Relaxed structures from a DFT study of these cases:
- N on Si's site with added H near the interface of HfO2 on Si(001)
- N on Si's site near the interface of HfO2 on Si(001)

They can include metastable forms and reference structures, such as a clean host or a free molecule. Learned potentials proposed many of the starting structures, and made any amorphous part.

A periodic cell (H5Hf39NO90Si103), relaxed in r2SCAN:
238
Lattice="10.8885 0 0 0 10.8885 0 -0.3885 -0.5417 31.6355" pbc="T T T"
O 1.354 9.323 0.146
O 1.235 4.138 0.245
Si 7.659 8.348 0.37
Si 0.184 10.45 0.408
Si 5.38 10.682 0.418
Si 2.43 3.042 0.541
Si 0.008 5.159 0.648
Si 7.469 3.146 0.726
Si 5.85 4.94 0.723
Si 2.414 8.191 0.683
Si 1.262 1.284 1.683
Si 9.349 9.44 1.693
Si 6.567 1.299 1.834
Si 9.336 3.988 1.918
Si 4.003 4.065 1.934
Si 6.723 6.762 1.89
Si 3.956 9.468 1.874
Si 1.167 6.716 1.968
Si 8.042 10.834 3.115
Si 2.586 -0.016 3.179
Si 10.756 2.572 3.153
Si 5.313 8.093 3.23
Si 10.658 8.118 3.209
Si 5.257 2.614 3.288
Si 2.614 5.41 3.277
Si 8.085 5.436 3.292
Si 9.389 1.267 4.55
Si 1.224 3.982 4.544
Si 1.195 9.489 4.529
Si 6.698 9.479 4.538
Si 3.915 1.273 4.64
Si 6.672 4.021 4.58
Si 3.946 6.77 4.629
Si 9.416 6.763 4.664
Si 5.327 -0.087 5.946
Si 10.741 -0.067 5.934
Si 8.054 2.655 5.93
Si 2.559 8.135 5.939
Si 2.569 2.662 5.962
Si 5.304 5.372 5.954
Si 10.793 5.363 5.951
Si 8.019 8.127 5.956
Si 1.214 1.298 7.303
Si 6.676 1.302 7.306
Si 3.937 4.024 7.334
Si 9.427 4.008 7.313
Si 1.242 6.74 7.329
Si 6.668 6.74 7.297
Si 3.953 9.447 7.317
Si 9.39 9.471 7.316
Si 2.597 -0.047 8.646
Si 8.042 5.383 8.639
Si 8.034 -0.059 8.677
Si -0.086 2.669 8.699
Si 5.312 2.662 8.684
Si 2.597 5.389 8.723
Si 5.292 8.046 8.682
Si 10.748 8.103 8.674
Si 3.94 1.289 10.045
Si 9.413 1.32 10.016
Si 6.697 4.042 10.023
Si 9.395 6.718 10.027
Si 6.645 9.438 9.999
Si 1.256 9.47 10.003
Si 1.282 4.013 10.127
Si 3.974 6.691 10.127
Si -0.093 -0.035 11.348
Si 5.327 -0.064 11.357
Si 8.03 2.657 11.353
Si 10.747 5.383 11.432
Si 2.601 8.133 11.399
Si 7.99 8.064 11.355
Si 2.698 2.665 11.529
Si 5.329 5.274 11.513
Si 6.495 1.48 12.65
Si 9.375 9.48 12.593
Si 1.259 6.76 12.748
Si 1.209 1.342 12.788
Si 9.329 4.045 12.781
Si 6.624 6.752 12.802
Si 3.922 9.531 12.772
Si 4.093 3.904 13.083
Si 7.946 0.073 13.702
Si 10.71 8.155 13.971
Si 2.661 5.409 14.147
Si 5.219 8.122 14.149
Si 2.655 0.112 14.174
Si -0.124 2.757 14.157
Si 7.882 5.314 14.19
N 4.814 3.175 14.594
Si 6.678 9.668 15.126
Si 9.204 1.333 15.201
Si 4.089 1.687 15.442
Si 9.394 6.76 15.403
Si 1.168 9.528 15.403
Si 6.221 3.949 15.455
Si 1.266 4.139 15.56
Si 3.881 6.797 15.656
Si 8.106 8.414 16.393
Si 10.328 -0.207 16.491
Si 7.577 2.355 16.549
Si 5.549 0.131 16.676
Si 0.295 5.943 16.706
Si 1.936 7.703 16.655
Si 2.901 3.061 16.934
Si 5.074 5.284 17.119
O 9.211 9.535 17.169
O 6.675 1.176 17.352
O 7.003 7.784 17.372
H 8.229 3.144 17.646
O 3.926 4.172 17.698
O 4.913 10.065 17.906
O 10.584 0.524 17.966
H 2.091 8.11 18.072
O -0.004 5.506 18.247
O 2.45 2.315 18.352
O 5.735 5.894 18.513
H 6.405 2.703 18.979
Hf 5.936 8.053 19.02
Hf 9.228 10.292 19.219
Hf 0.962 1.445 19.424
O 7.646 9.143 19.444
O 1.646 10.348 19.513
O 5.957 3.285 19.607
O 3.847 7.915 19.551
Hf 3.641 10.045 19.648
O 8.075 0.962 19.844
O 10.565 2.907 19.781
O 8.59 6.265 19.831
Hf 10.103 4.922 19.94
O 4.5 1.059 20.013
Hf 3.893 3.169 20.158
O 10.093 8.807 20.228
Hf 6.833 5.12 20.395
O 2.442 4.538 20.466
O 8.445 3.845 20.575
O 5.378 9.589 20.65
O 10.454 0.436 20.747
O 6.521 7.199 20.744
Hf 6.343 0.529 20.861
O 2.106 1.977 21.031
O 4.799 5.032 20.978
Hf 3.271 6.597 21.078
Hf 8.415 7.919 21.16
Hf 9.149 2.078 21.328
Hf 0.825 9.615 21.441
O 0.331 5.311 21.528
O 1.486 7.675 21.551
O 2.906 10.111 21.601
O 7.516 9.946 21.906
O 7.227 1.928 22.097
O 4.109 2.859 22.192
Hf 1.614 3.813 22.267
O 4.363 7.578 22.326
O 6.87 5.01 22.443
O 9.108 6.37 22.394
O -0.275 2.84 22.542
O 5.239 0.372 22.693
Hf 3.217 0.878 22.717
O 10.083 8.746 22.758
Hf 5.619 9.003 22.817
O 3.006 5.4 22.894
Hf 0.133 6.787 22.991
Hf 5.015 4.531 23.186
O 7.396 7.99 23.248
O 1.002 -0.273 23.255
O 9.143 0.793 23.385
O 2.01 2.252 23.629
Hf 8.57 9.772 23.753
O 0.839 5.048 24.035
Hf 7.819 6.017 24.011
Hf 0.173 1.473 24.061
Hf 6.776 1.497 24.063
O 6.055 3.28 24.327
O 1.616 7.732 24.322
O 3.275 -0.238 24.478
O 5.716 6.008 24.502
O 6.666 10.361 24.507
O 9.919 6.671 24.821
O 4.921 8.589 24.753
Hf 2.608 5.983 24.925
O 3.671 4.231 25.074
O 8.535 4.437 25.195
Hf 1.646 9.58 25.265
O 0.24 2.858 25.513
O 5.096 1.386 25.554
O 7.979 1.526 25.749
O 8.897 9.626 25.7
O 0.701 0.404 25.774
Hf 10.505 4.801 25.754
O 7.64 7.067 25.828
Hf 4.78 10.309 25.885
Hf 5.663 7.256 26.117
Hf 4.341 3 26.441
O 1.403 5.655 26.52
O 3.644 6.824 26.47
Hf 9.41 7.765 26.577
O 0.349 8.696 26.723
Hf 7.779 3.291 26.828
O 3.054 9.498 26.77
O 5.921 4.186 26.879
O 6.205 9.193 27.037
Hf 7.998 -0.129 27.304
Hf 0.46 1.825 27.348
O 9.764 3.381 27.331
O 2.477 2.703 27.353
O 9.882 5.986 27.495
O 4.492 0.338 27.92
O 9.806 0.496 27.862
O 7.088 1.7 28.006
Hf 2.323 6.662 28.108
O 6.109 6.726 28.111
O 8.887 8.899 28.205
O 1.427 0.219 28.527
O 7.817 4.32 28.726
O 3.659 5.276 28.671
Hf -0.073 9.724 28.696
O 4.724 2.947 28.752
Hf 3.125 9.928 28.799
Hf 5.844 4.879 28.884
Hf 10.065 4.615 29.018
O 1.641 8.463 28.983
O 0.501 2.966 29.09
O 6.931 -0.446 29.169
Hf 2.472 3.617 29.178
O 1.179 5.364 29.16
O 4.375 8.436 29.219
Hf 6.364 8.473 29.192
Hf 5.633 1.166 29.282
O 7.501 7.33 30.469
O 10.229 10.222 30.522
O 4.444 -0.055 30.631
O 2.788 2.397 30.726
O 5.369 4.835 30.796
H 7.265 2.268 30.87
O 9.787 5.09 30.914
H 2.67 6.974 31.154
O 6.104 8.988 31.54

A periodic cell (H5Hf39NO90Si103, charge +2), relaxed in HSE06:
238
Lattice="10.8885 0 0 0 10.8885 0 -0.3885 -0.5417 31.6355" pbc="T T T"
O 1.311 9.372 0.191
O 1.176 4.161 0.307
Si 7.625 8.405 0.433
Si 0.147 10.506 0.425
Si 5.344 10.717 0.449
Si 2.39 3.094 0.583
Si 10.854 5.205 0.662
Si 2.363 8.241 0.735
Si 7.415 3.197 0.791
Si 5.811 4.989 0.757
Si 1.209 1.341 1.709
Si 9.306 9.515 1.728
Si 6.493 1.357 1.882
Si 9.281 4.06 1.946
Si 6.663 6.821 1.924
Si 3.9 9.531 1.909
Si 3.952 4.134 1.966
Si 1.101 6.769 2.001
Si 7.983 0.014 3.141
Si 2.524 0.049 3.204
Si 10.699 2.636 3.166
Si 10.596 8.182 3.236
Si 5.184 2.686 3.33
Si 2.557 5.473 3.301
Si 8.024 5.503 3.317
Si 5.253 8.156 3.254
Si 1.127 9.56 4.548
Si 9.32 1.348 4.563
Si 1.156 4.048 4.554
Si 6.603 4.107 4.606
Si 3.878 6.844 4.647
Si 6.629 9.552 4.552
Si 3.828 1.346 4.672
Si 9.341 6.84 4.688
Si 10.661 0.009 5.943
Si 7.982 2.734 5.937
Si 10.726 5.434 5.949
Si 2.488 8.207 5.944
Si 5.251 -0.014 5.95
Si 2.473 2.732 5.99
Si 5.238 5.468 5.98
Si 7.944 8.213 5.971
Si 1.096 1.376 7.334
Si 6.598 1.38 7.296
Si 3.861 4.101 7.321
Si 9.348 4.096 7.308
Si 1.165 6.816 7.32
Si 6.588 6.862 7.332
Si 3.869 9.528 7.315
Si 9.307 9.556 7.33
Si 2.497 0.014 8.633
Si 7.984 5.489 8.622
Si 7.94 0.034 8.681
Si 5.234 2.738 8.659
Si 10.664 2.749 8.73
Si 2.522 5.464 8.694
Si 5.21 8.186 8.722
Si 10.669 8.179 8.659
Si 3.837 1.372 9.992
Si 6.613 4.148 9.96
Si 9.32 6.822 10.026
Si 1.152 9.543 9.997
Si 9.255 1.399 10.073
Si 1.184 4.105 10.082
Si 3.877 6.784 10.09
Si 6.563 9.6 10.067
Si 10.688 0.039 11.338
Si 5.157 0.091 11.43
Si 2.566 2.711 11.438
Si 7.89 2.838 11.4
Si 5.28 5.395 11.426
Si 10.691 5.474 11.4
Si 2.504 8.192 11.371
Si 7.905 8.165 11.352
Si 9.27 9.578 12.597
Si 1.221 6.791 12.736
Si 1.134 1.384 12.754
Si 6.338 1.68 12.772
Si 9.31 4.137 12.76
Si 6.572 6.816 12.775
Si 3.826 9.548 12.759
Si 4.069 3.915 12.857
Si 7.85 0.194 13.785
N 5.199 2.781 14.001
Si 10.638 8.198 13.969
Si 2.553 0.105 14.118
Si 10.71 2.801 14.112
Si 2.678 5.384 14.103
Si 7.88 5.398 14.133
Si 5.165 8.164 14.114
Si 6.621 9.683 15.127
Si 9.216 1.381 15.243
Si 4.111 1.644 15.237
Si 6.287 3.905 15.267
Si 9.361 6.79 15.421
Si 1.124 9.522 15.395
Si 1.23 4.149 15.483
Si 3.868 6.804 15.598
Si 8.054 8.437 16.394
Si 10.307 -0.221 16.503
Si 7.559 2.38 16.538
Si 5.485 0.183 16.613
Si 1.928 7.689 16.616
Si 0.282 5.931 16.684
Si 2.874 3.041 16.77
Si 5.022 5.249 17.015
O 9.166 9.542 17.144
O 6.599 1.236 17.283
O 6.879 7.866 17.311
O 3.884 4.133 17.521
H 8.099 3.243 17.631
O 4.696 10.236 17.771
O 10.586 0.46 17.973
O 2.382 2.135 18.038
H 2.135 8.077 18.028
O 0.011 5.445 18.202
O 5.75 5.794 18.378
H 6.449 2.641 18.998
Hf 5.996 7.904 19.095
Hf 9.281 10.206 19.245
Hf 1.048 1.394 19.373
O 7.765 8.954 19.444
O 3.91 7.851 19.522
O 1.7 10.298 19.486
O 6.022 3.243 19.613
Hf 3.705 10.008 19.603
O 10.638 2.835 19.755
O 8.641 6.151 19.845
O 8.105 0.854 19.851
Hf 10.17 4.835 19.929
O 4.574 1.022 20.036
O 10.172 8.731 20.247
Hf 4.019 3.112 20.314
O 2.549 4.491 20.485
Hf 6.938 4.999 20.49
O 5.486 9.526 20.512
O 8.538 3.741 20.603
O 10.523 0.371 20.713
O 6.593 7.058 20.774
Hf 6.386 0.459 20.899
O 2.206 1.964 20.965
O 4.898 4.957 21.044
Hf 3.327 6.55 21.106
Hf 8.486 7.848 21.18
Hf 9.227 1.971 21.348
Hf 0.9 9.563 21.425
O 0.394 5.266 21.505
O 1.561 7.616 21.561
O 2.974 10.052 21.558
O 7.567 9.856 21.902
O 7.296 1.836 22.142
O 4.216 2.767 22.272
Hf 1.653 3.779 22.271
O 4.432 7.558 22.314
O 9.174 6.308 22.41
O -0.211 2.785 22.525
O 6.964 4.889 22.509
O 5.269 0.242 22.689
Hf 3.239 0.765 22.748
O 10.161 8.698 22.767
O 3.075 5.359 22.907
Hf 5.687 8.947 22.877
Hf 0.192 6.742 23
O 1.119 -0.277 23.206
Hf 5.079 4.485 23.259
O 7.475 7.933 23.262
O 9.261 0.712 23.353
O 2.065 2.211 23.596
Hf 8.637 9.72 23.761
O 0.897 5.005 24.031
Hf 7.9 5.969 24.045
Hf 0.245 1.429 24.063
Hf 6.801 1.446 24.111
O 1.664 7.687 24.332
O 6.084 3.227 24.426
O 3.331 -0.325 24.495
O 5.795 5.971 24.515
O 6.742 10.309 24.502
O 9.976 6.62 24.832
O 5.004 8.533 24.781
Hf 2.656 5.947 24.943
O 3.73 4.204 25.082
O 8.6 4.388 25.218
Hf 1.694 9.518 25.306
O 0.308 2.811 25.517
O 5.131 1.308 25.567
O 8.037 1.48 25.741
O 8.957 9.569 25.705
O 0.757 0.352 25.758
Hf 10.566 4.75 25.77
O 7.705 7.013 25.855
Hf 4.818 10.243 25.928
Hf 5.734 7.194 26.157
Hf 4.413 2.962 26.437
O 1.459 5.621 26.53
O 3.698 6.792 26.474
Hf 9.476 7.719 26.597
O 0.409 8.65 26.747
Hf 7.837 3.251 26.85
O 3.095 9.455 26.798
O 5.973 4.151 26.916
O 6.252 9.132 27.056
Hf 8.067 -0.181 27.314
O 9.825 3.342 27.336
Hf 0.527 1.783 27.354
O 2.553 2.659 27.353
O 9.945 5.935 27.505
O 4.546 0.277 27.94
O 9.868 0.456 27.857
O 7.136 1.643 27.993
Hf 2.381 6.631 28.124
O 6.168 6.684 28.15
O 8.958 8.868 28.213
O 1.473 0.183 28.539
O 7.868 4.263 28.737
O 3.718 5.239 28.665
Hf -0.03 9.696 28.736
O 4.78 2.899 28.784
Hf 3.163 9.9 28.837
Hf 5.893 4.831 28.917
Hf 10.13 4.576 29.028
O 1.682 8.435 29.012
O 0.567 2.936 29.078
O 6.982 -0.491 29.178
Hf 2.535 3.588 29.178
O 1.246 5.327 29.17
O 4.399 8.393 29.236
Hf 6.38 8.443 29.215
Hf 5.694 1.118 29.284
O 7.492 7.37 30.548
O 10.228 10.26 30.531
O 4.443 -0.059 30.633
O 2.773 2.443 30.79
O 5.376 4.838 30.821
H 7.221 2.306 30.941
O 9.798 5.111 30.9
H 2.631 7.015 31.223
O 6.077 9.032 31.608

A periodic cell (H5Hf39NO90Si103, charge +1, net moment 1 μB), relaxed in HSE06:
238
Lattice="10.8885 0 0 0 10.8885 0 -0.3885 -0.5417 31.6355" pbc="T T T"
O 1.325 9.36 0.188
O 1.188 4.157 0.304
Si 7.63 8.398 0.418
Si 0.158 10.49 0.423
Si 5.358 10.72 0.448
Si 2.396 3.083 0.582
Si 5.823 4.977 0.75
Si 10.861 5.195 0.665
Si 2.378 8.232 0.735
Si 7.43 3.185 0.79
Si 1.221 1.327 1.711
Si 9.317 9.497 1.725
Si 6.513 1.345 1.888
Si 6.678 6.809 1.918
Si 3.917 9.521 1.908
Si 9.295 4.045 1.952
Si 3.966 4.118 1.963
Si 1.117 6.757 2.001
Si 8.001 -0.005 3.147
Si 2.54 0.034 3.208
Si 10.713 2.62 3.174
Si 10.611 8.167 3.239
Si 5.201 2.672 3.331
Si 2.572 5.456 3.303
Si 8.037 5.49 3.319
Si 5.269 8.141 3.255
Si 9.34 1.326 4.573
Si 1.176 4.03 4.563
Si 6.621 4.087 4.611
Si 1.145 9.541 4.554
Si 6.65 9.53 4.56
Si 3.849 1.329 4.676
Si 3.898 6.825 4.652
Si 9.361 6.821 4.693
Si 8.001 2.712 5.946
Si 5.273 -0.033 5.958
Si 10.685 -0.013 5.956
Si 2.496 2.711 5.999
Si 5.257 5.444 5.987
Si 10.743 5.413 5.961
Si 2.509 8.187 5.954
Si 7.965 8.188 5.983
Si 1.127 1.352 7.347
Si 6.622 1.356 7.312
Si 3.885 4.076 7.338
Si 9.368 4.069 7.322
Si 1.189 6.792 7.332
Si 6.612 6.827 7.341
Si 3.896 9.507 7.325
Si 9.332 9.531 7.343
Si 8 5.452 8.645
Si 2.53 -0.006 8.653
Si 7.968 0.006 8.699
Si 5.259 2.712 8.681
Si 10.692 2.723 8.742
Si 2.544 5.439 8.713
Si 5.237 8.156 8.727
Si 10.695 8.153 8.675
Si 3.871 1.345 10.027
Si 6.638 4.109 10
Si 9.344 6.788 10.038
Si 1.186 9.517 10.011
Si 9.287 1.376 10.089
Si 1.212 4.072 10.104
Si 3.911 6.757 10.104
Si 6.585 9.564 10.076
Si 10.724 0.012 11.354
Si 7.907 2.773 11.436
Si 10.713 5.444 11.419
Si 7.935 8.133 11.364
Si 2.535 8.164 11.388
Si 5.211 0.059 11.451
Si 2.607 2.702 11.473
Si 5.289 5.358 11.455
Si 9.312 9.539 12.609
Si 1.175 1.357 12.774
Si 6.366 1.622 12.834
Si 9.329 4.1 12.778
Si 1.247 6.765 12.754
Si 6.602 6.777 12.786
Si 3.86 9.526 12.774
Si 4.094 3.896 12.925
Si 7.885 0.144 13.775
Si 10.675 8.173 13.955
Si -0.147 2.77 14.131
N 5.209 2.759 14.071
Si 2.699 5.359 14.113
Si 5.198 8.13 14.123
Si 2.592 0.08 14.153
Si 7.898 5.357 14.162
Si 6.668 9.639 15.132
Si 9.226 1.349 15.236
Si 4.147 1.569 15.314
Si 6.291 3.89 15.307
Si 9.412 6.757 15.394
Si 1.147 9.495 15.392
Si 1.28 4.107 15.506
Si 3.894 6.769 15.604
Si 8.12 8.395 16.384
Si 10.334 -0.237 16.492
Si 7.571 2.348 16.548
Si 1.952 7.663 16.608
Si 5.551 0.094 16.669
Si 0.316 5.904 16.67
Si 2.936 3.009 16.807
Si 5.063 5.229 17.026
O 9.205 9.522 17.152
O 6.645 1.181 17.319
O 6.995 7.778 17.334
O 3.93 4.116 17.578
H 8.15 3.163 17.659
O 4.91 10.052 17.89
O 10.599 0.474 17.961
H 2.142 8.056 18.022
O 2.44 2.179 18.142
O 0.006 5.458 18.199
O 5.752 5.819 18.404
H 6.432 2.667 18.976
Hf 5.962 7.999 19.012
Hf 9.259 10.248 19.224
Hf 1.022 1.413 19.376
O 7.69 9.072 19.434
O 3.881 7.882 19.535
O 1.685 10.316 19.5
O 5.992 3.255 19.597
Hf 3.681 10.018 19.65
O 8.1 0.907 19.838
O 10.618 2.866 19.758
O 8.631 6.207 19.834
Hf 10.146 4.875 19.915
O 4.548 1.029 20.013
Hf 3.963 3.136 20.232
O 10.12 8.769 20.241
Hf 6.884 5.061 20.404
O 2.5 4.509 20.461
O 8.497 3.793 20.559
O 5.426 9.546 20.627
O 10.499 0.404 20.715
O 6.553 7.124 20.701
Hf 6.378 0.485 20.874
O 2.171 1.97 20.976
O 4.85 4.987 20.989
Hf 3.309 6.571 21.085
Hf 8.436 7.875 21.152
Hf 9.197 2.029 21.314
Hf 0.858 9.589 21.433
O 0.363 5.287 21.505
O 1.527 7.646 21.55
O 2.942 10.079 21.588
O 7.551 9.905 21.901
O 7.277 1.875 22.105
O 4.164 2.817 22.218
Hf 1.634 3.796 22.254
O 4.411 7.55 22.318
O 6.919 4.971 22.446
O 9.147 6.353 22.398
O -0.24 2.807 22.522
O 5.261 0.324 22.688
Hf 3.232 0.828 22.729
O 10.136 8.729 22.768
Hf 5.649 8.981 22.837
O 3.044 5.372 22.89
Hf 0.166 6.766 22.988
O 1.067 -0.271 23.227
Hf 5.059 4.512 23.206
O 7.427 7.959 23.23
O 9.204 0.748 23.376
O 2.036 2.235 23.597
Hf 8.605 9.74 23.749
O 0.871 5.027 24.024
Hf 7.861 5.993 24.017
Hf 0.209 1.451 24.054
Hf 6.795 1.469 24.073
O 6.09 3.254 24.338
O 1.646 7.706 24.323
O 3.309 -0.274 24.482
O 5.764 5.984 24.504
O 6.701 10.33 24.493
O 9.95 6.641 24.821
O 4.96 8.561 24.763
Hf 2.635 5.957 24.923
O 3.711 4.214 25.073
O 8.568 4.414 25.204
Hf 1.674 9.551 25.276
O 0.272 2.832 25.51
O 5.119 1.357 25.556
O 7.999 1.498 25.747
O 8.922 9.596 25.698
O 0.737 0.381 25.759
Hf 10.535 4.774 25.756
O 7.674 7.048 25.826
Hf 4.809 10.28 25.895
Hf 5.7 7.225 26.129
Hf 4.367 2.977 26.444
O 1.434 5.632 26.515
O 3.672 6.801 26.465
Hf 9.447 7.743 26.576
O 0.38 8.679 26.724
Hf 7.809 3.267 26.837
O 3.082 9.479 26.773
O 5.945 4.152 26.898
O 6.228 9.159 27.041
Hf 8.039 -0.156 27.307
Hf 0.495 1.803 27.346
O 9.797 3.364 27.329
O 2.512 2.679 27.357
O 9.917 5.961 27.493
O 4.526 0.306 27.924
O 9.845 0.472 27.856
O 7.128 1.671 28.01
Hf 2.349 6.636 28.104
O 6.135 6.701 28.127
O 8.932 8.882 28.203
O 1.452 0.197 28.53
O 7.842 4.294 28.725
O 3.686 5.25 28.665
Hf -0.049 9.708 28.716
O 4.751 2.917 28.774
Hf 3.146 9.911 28.799
Hf 5.864 4.848 28.9
Hf 10.094 4.596 29.02
O 1.668 8.443 28.982
O 0.53 2.951 29.08
O 6.959 -0.474 29.166
Hf 2.496 3.601 29.185
O 1.212 5.341 29.16
O 4.394 8.428 29.237
Hf 6.372 8.457 29.199
Hf 5.67 1.136 29.28
O 7.485 7.37 30.527
O 10.234 10.242 30.528
O 4.457 -0.035 30.643
O 2.762 2.438 30.778
O 5.379 4.831 30.812
H 7.236 2.292 30.941
O 9.793 5.1 30.906
H 2.641 7.007 31.218
O 6.086 9.033 31.599

A periodic cell (H5Hf39NO90Si103), relaxed in HSE06:
238
Lattice="10.8885 0 0 0 10.8885 0 -0.3885 -0.5417 31.6355" pbc="T T T"
O 1.315 9.315 0.195
O 1.169 4.097 0.319
Si 7.63 8.363 0.425
Si 0.162 10.462 0.412
Si 5.354 10.686 0.448
Si 2.4 3.047 0.573
Si 10.862 5.158 0.67
Si 2.377 8.194 0.731
Si 7.429 3.154 0.791
Si 5.821 4.946 0.764
Si 1.227 1.288 1.71
Si 9.318 9.465 1.717
Si 6.517 1.305 1.877
Si 6.678 6.774 1.931
Si 3.914 9.483 1.906
Si 9.29 4.01 1.954
Si 3.959 4.08 1.965
Si 1.12 6.717 1.999
Si 7.995 -0.047 3.14
Si 2.536 -0.011 3.208
Si 10.708 2.579 3.17
Si 10.605 8.125 3.226
Si 5.196 2.621 3.313
Si 2.563 5.416 3.305
Si 8.03 5.446 3.326
Si 5.259 8.101 3.258
Si 1.136 9.495 4.543
Si 9.329 1.283 4.565
Si 1.164 3.991 4.561
Si 6.602 4.032 4.596
Si 6.643 9.489 4.556
Si 3.86 1.281 4.667
Si 3.884 6.782 4.652
Si 9.358 6.781 4.686
Si 10.673 -0.063 5.939
Si 7.974 2.659 5.933
Si 5.27 -0.085 5.965
Si 2.505 2.67 5.971
Si 5.236 5.381 5.97
Si 10.726 5.372 5.965
Si 2.488 8.142 5.952
Si 7.955 8.14 5.973
Si 1.139 1.309 7.294
Si 6.616 1.302 7.325
Si 3.864 4.03 7.34
Si 9.325 4.023 7.301
Si 1.17 6.752 7.341
Si 6.594 6.759 7.305
Si 3.88 9.454 7.323
Si 9.324 9.48 7.33
Si 2.509 -0.042 8.635
Si 7.956 5.4 8.642
Si 7.98 -0.052 8.702
Si 5.233 2.657 8.682
Si 10.697 2.678 8.655
Si 2.516 5.391 8.72
Si 5.209 8.052 8.688
Si 10.669 8.109 8.688
Si 3.822 1.312 10.029
Si 9.391 1.317 10.03
Si 6.597 4.053 10.01
Si 9.303 6.732 10.037
Si 6.569 9.442 10
Si 1.176 9.487 10.006
Si 1.121 4.036 10.068
Si 3.893 6.685 10.124
Si 5.171 -0.099 11.321
Si 8.037 2.742 11.294
Si -0.125 -0.031 11.411
Si 2.463 2.663 11.432
Si 10.654 5.406 11.444
Si 2.506 8.127 11.372
Si 7.89 8.055 11.369
Si 5.221 5.255 11.514
Si 6.624 1.328 12.444
Si 9.316 9.455 12.589
Si 1.155 6.808 12.749
Si 9.281 4.055 12.826
Si 6.548 6.696 12.802
Si 3.842 9.459 12.767
Si 1.195 1.333 12.9
Si 3.762 3.924 12.927
H 5.878 2.189 13.406
Si 7.931 0.003 13.753
Si 10.645 8.19 14.012
Si 2.512 5.473 14.136
Si 5.145 8.046 14.12
Si 2.741 0.063 14.238
Si 10.668 2.742 14.219
Si 7.839 5.341 14.227
Si 4.271 2.74 14.984
N 4.033 0.956 15.12
Si 6.512 9.66 15.087
Si 9.066 1.342 15.275
Si 9.276 6.846 15.439
Si 1.125 9.55 15.428
Si 1.094 4.254 15.546
Si 6.307 4.036 15.625
Si 3.824 6.774 15.686
Si 5.074 0.146 16.31
Si 7.945 8.488 16.422
Si 10.241 -0.21 16.51
Si 7.374 2.275 16.669
Si 0.165 6.017 16.738
Si 1.875 7.708 16.669
Si 2.849 3.334 16.845
O 6.091 1.261 16.985
Si 5.08 5.32 17.23
O 9.1 9.558 17.163
O 6.778 7.895 17.345
O 4.23 10.309 17.482
O 3.868 4.276 17.821
O 10.539 0.482 17.97
O 2.327 2.282 17.987
H 8.01 2.618 17.961
H 2.076 8.078 18.088
O -0.074 5.516 18.254
O 5.805 5.821 18.611
Hf 6.05 7.989 19.198
Hf 1.036 1.459 19.327
Hf 9.287 10.22 19.285
O 1.648 10.364 19.442
O 7.878 8.859 19.453
Hf 3.676 10.091 19.451
O 3.949 7.957 19.552
O 10.584 2.861 19.72
O 8.092 0.844 19.864
O 4.296 1.147 19.937
O 8.576 6.14 19.897
O 6.007 3.042 20.031
Hf 10.123 4.861 19.978
O 5.621 9.874 20.078
Hf 3.979 3.244 20.202
O 10.209 8.752 20.295
O 2.527 4.643 20.505
Hf 6.878 4.965 20.507
O 10.529 0.407 20.722
Hf 6.227 0.935 20.703
O 8.529 3.756 20.662
O 6.581 7.149 20.907
O 2.108 2.085 20.952
O 4.86 5.099 21.093
Hf 3.353 6.672 21.129
Hf 8.484 7.87 21.229
Hf 9.238 1.986 21.351
Hf 0.92 9.612 21.398
O 0.371 5.288 21.547
O 2.964 10.118 21.473
O 1.554 7.661 21.583
O 7.59 9.806 21.924
O 7.339 1.889 22.182
O 4.105 2.875 22.229
Hf 1.69 3.826 22.26
O 4.414 7.784 22.303
O 5.272 0.35 22.537
O -0.191 2.819 22.522
O 6.94 4.891 22.549
O 9.176 6.323 22.456
Hf 3.239 0.826 22.655
O 10.181 8.725 22.821
O 3.086 5.483 22.937
Hf 5.759 9.067 22.896
Hf 0.199 6.772 23.008
O 1.14 -0.252 23.213
Hf 5.032 4.528 23.234
O 9.291 0.747 23.369
O 7.491 7.953 23.379
O 2.084 2.235 23.602
Hf 8.662 9.756 23.732
Hf 0.269 1.479 24.046
Hf 6.802 1.492 24.1
O 0.914 5.047 24.063
Hf 7.879 5.983 24.053
O 1.667 7.728 24.349
O 3.39 -0.314 24.424
O 5.967 3.226 24.448
O 5.771 5.984 24.533
O 6.691 10.375 24.463
O 5.052 8.547 24.797
O 9.984 6.64 24.86
Hf 2.655 6.003 24.956
O 3.688 4.247 25.072
O 8.603 4.393 25.238
Hf 1.716 9.582 25.24
O 0.31 2.847 25.52
O 5.139 1.309 25.596
O 8.02 1.51 25.748
O 8.876 9.578 25.713
O 0.788 0.4 25.754
Hf -0.315 4.787 25.775
O 7.709 6.965 25.919
Hf 4.829 10.254 25.912
Hf 5.744 7.206 26.158
Hf 4.442 3.004 26.368
O 3.708 6.823 26.505
O 1.466 5.653 26.562
Hf 9.474 7.746 26.584
O 0.387 8.728 26.714
O 3.093 9.501 26.768
Hf 7.862 3.263 26.872
O 5.995 4.158 26.928
O 6.264 9.149 27.077
Hf 8.068 -0.177 27.331
Hf 0.547 1.809 27.338
O 2.585 2.672 27.337
O 9.846 3.366 27.356
O 9.966 5.97 27.532
O 9.883 0.479 27.842
O 4.568 0.27 27.955
O 7.162 1.651 28.026
Hf 2.406 6.634 28.142
O 6.157 6.689 28.17
O 8.97 8.891 28.221
O 1.49 0.204 28.539
O 3.743 5.238 28.677
Hf -0.016 9.712 28.692
O 4.799 2.903 28.813
O 7.883 4.276 28.759
Hf 3.165 9.912 28.803
Hf 5.91 4.833 28.927
Hf 10.169 4.596 29.032
O 1.683 8.442 28.985
O 0.602 2.947 29.074
O 6.992 -0.492 29.208
Hf 2.575 3.576 29.166
O 1.279 5.327 29.204
O 4.386 8.395 29.239
Hf 6.37 8.447 29.216
Hf 5.703 1.122 29.291
O 7.491 7.343 30.537
O 10.26 10.236 30.523
O 4.457 -0.067 30.65
O 2.783 2.417 30.783
O 5.385 4.82 30.837
H 7.25 2.276 30.944
O 9.809 5.085 30.917
H 2.644 6.973 31.215
O 6.076 8.99 31.612
